Calculated properties

Calculations on Au_Nb in B-Nb2O5 with r²SCAN (remark: the spin is unsure) yield a μ_Au in the PAW sphere at defect charge state q = +4 of 0.04 Bohr magnetons, a μ_Au in the PAW sphere at defect charge state q = +3 of 0.00 Bohr magnetons and a μ_Au in the PAW sphere at defect charge state q = -3 of 0.52 Bohr magnetons.